Task: estimate the HSE06-D3(BJ)//r²SCAN+rVV10 result for the etch step (*Si)2(*SiH)SiH + H2O2(g) → (*Si)2SiH(OH) + *SiH(OH) (H2O2 breaking the Si-Si dimer bond; biaxially strained by -2%) on Si(100)-(2×1), with one H on each dimer atom (1.14 nm² cell) (remark: its k-points omit Γ, so the gap may be too wide).
Answer: computed gap of the thin slab with its surface states (before the step) 2.12 eV, highest occupied level of the slab (before the step, relative to vacuum) -5.30 eV, lowest unoccupied level of the slab (before the step, relative to vacuum) -3.18 eV, computed gap of the thin slab with its surface states (after the step, with any gaseous product gone) 2.07 eV, highest occupied level of the slab (after the step, with any gaseous product gone, relative to vacuum) -5.23 eV and lowest unoccupied level of the slab (after the step, with any gaseous product gone, relative to vacuum) -3.17 eV